Computed values

compound	functional	bulk modulus [GPa]	observed
B1 zirconium nitride	r2SCAN	264	bulk modulus 249 GPa (cubic rocksalt)